HSE06 run on c-boron nitride, point defect Ni(B), charge -1, spin 1, about Cs symmetry, nucleus: B with 4 N at 1.51 to 1.59 Å, 2.58 Å from the atom with the most spin, mean of 2 alike finished: quadrupole coupling eQVzz/h of ¹¹B = -0.58 MHz, field-gradient asymmetry η = 0.44, net spin on the atom (in its Voronoi cell) = 0.004 electrons, net s spin on the atom (in its PAW sphere) = -0.001 electrons, net p spin on the atom (in its PAW sphere) = -0.003 electrons